DFT results

Zr₄N, (110) film, thickness of about 11 Å, with substitution of the outermost Zr by Ti by hybrid DFT (HSE06) → computed band-gap energy 0.00 eV
TaW₂Co₁₂ (space group I4/m) by PBEsol+DMFT → computed band-gap energy 0.00 eV